compound & symmetry & functional & result \\
\hline
4Hc-TaSe2 & P63mc & r2SCAN+rVV10 & bulk resistivity times mean free path along the axis where the product is largest 167 ×10⁻¹⁶ Ω m²; current spin polarization 16 % \\
Sc$_{3}$Pt$_{2}$Ga & P4/mmm & r²SCAN & average Bader volume of Sc 10.7 Å3; average Bader volume of Pt 26.2 Å3; average Bader volume of Ga 23.6 Å3 \\
La$_{2}$RuZn$_{2}$ & C2/m & r²SCAN & enthalpy of formation -0.34 eV per atom \\
Y$_{2}$InS & R3m & r2SCAN+rVV10 & occupation n_3p per S atom 4.5; E$_{F}$-referenced center of mass of the occupied S 3p partial DOS -5.17 eV \\
C15b CaMgNi$_{4}$ & - & r²SCAN & d ln M/d ln V 1.52; bulk modulus 116 GPa \\
BaCoTeO6 & C2 & r2SCAN+SOC & Co orbital moment for magnetization along [4 0 $\bar{3}$] 0.015 Bohr magnetons; Co orbital magnetic moment (spin quantization axis along b) 0.035 Bohr magnetons \\
CaSb & P-62m & r2SCAN+rVV10 & spectral extent of optical hyperbolicity 0.39 eV; avg. Im ε$_{inter}$ for λ from 800 to 2500 nm 9.1 \\
ScZrIr & Pnma & r²SCAN & Im ε$_{inter}$ at ħω = 0.5 eV 53; Im ε$_{inter}$ at ħω = 0.75 eV 29; Im ε$_{inter}$ at ħω = 1 eV 23; Im ε$_{inter}$ at ħω = 1.25 eV 21; Im ε$_{inter}$ at ħω = 1.5 eV 20; Im ε$_{inter}$ at ħω = 2 eV 17 \\
La$_{3}$Cu$_{4}$P$_{4}$F$_{2}$ & I4/mmm & r²SCAN & occupation n_3p per P atom 4.0; E$_{F}$-referenced center of mass of the occupied P 3p partial DOS -3.54 eV; occupation n_2p per F atom 5.5; E$_{F}$-referenced center of mass of the occupied F 2p partial DOS -7.27 eV \\
Au$_{8}$ZnIn$_{2}$ & Immm & r²SCAN & optical dielectric constant (real part, 633 nm) -17; optical dielectric constant (imaginary part, 633 nm) 11 \\
MgPtGa$_{4}$ & Cmcm & r²SCAN & volume-specific absorption cross-section σ$_{abs}$/V of a small sphere in H₂O (400–700 nm) 10 μm²/μm³; volume-specific absorption cross-section σ$_{abs}$/V of a small sphere in H₂O (700–1350 nm) 3.3 μm²/μm³ \\
BaIn2O4 & P21/c & r²SCAN & occupation n_2p per O atom 5.1; centre of gravity of the occupied O 2p states with respect to the top of the valence band -1.74 eV \\
PuGe3 & Pm-3m & r²SCAN & average Bader volume of Pu 19.3 Å3; average Bader volume of Ge 19.3 Å3 \\
La$_{6}$ZnGe$_{2}$ & Immm & r²SCAN & enthalpy of formation -0.53 eV per atom \\
Cu3PTe4 & Pmn21 & HSE06 & calculated E$_{gap}$ 0.09 eV \\
Cs2CeI6 & Fm-3m, No. 225 & r2SCAN+rVV10 & E$_{hull}$ 0.0 meV atom⁻¹; crystal binding energy relative to isolated atoms 3.20 eV per atom; density 4.70 g cm⁻³; ΔH$_{f}$ (incl. SOC) -1.575 eV per atom \\
Sc$_{4}$Co$_{2}$PdZn & R$\bar{3}$m & r²SCAN & modulus of rigidity 52.6 GPa; Young's modulus 134 GPa; Poisson's ratio σ 0.27; density 5.74 g cm⁻³; bulk modulus 97.5 GPa; universal anisotropic index 0.03 \\
Y$_{2}$CoPt$_{3}$Al$_{4}$ & P$\bar{4}$m2 & r²SCAN & bulk resistivity times mean free path along the axis where the product is largest 30.8 ×10⁻¹⁶ Ω m² \\
Th$_{2}$S$_{5}$ & Pbcn & r²SCAN & atomic volume 21.5 Å3/atom \\
(O$_{2}$)Mn$_{2}$F$_{9}$ & C2/c & r2SCAN+U+rVV10 & electron DOS effective mass 22 m₀; N$_{c}$ at 300 K 2.6e+21 cm^-3; energy separation to the next conduction band of the same spin 0.00 eV; valence-band density-of-states effective mass 16 m₀; N$_{v}$ at 300 K 1.6e+21 cm^-3; VB1–VB2 splitting in the spin channel of the VBM 0.00 eV \\
B2 YbRh & - & r²SCAN & unsigned on-site spin magnetic moment (Yb, w/ SOC) 0.45 Bohr magnetons; total spin magnetic moment with spin-orbit coupling 0.47 μB per formula unit \\
ScHf$_{3}$Ge$_{4}$ & Pm & r²SCAN & optical dielectric constant (real part, 633 nm) 3.1; optical dielectric constant (imaginary part, 633 nm) 20 \\
CuPtGaO$_{4}$ & Imma & r²SCAN & E$_{hull}$ 76 meV atom⁻¹; crystal binding energy relative to isolated atoms 4.50 eV per atom; density 8.43 g cm⁻³; ΔH$_{f}$ (incl. SOC) -1.118 eV per atom \\
Tl$_{4}$O$_{3}$ & P2$_{1}$/m & r2SCAN+rVV10 & electron effective mass m* 0.28 m₀ \\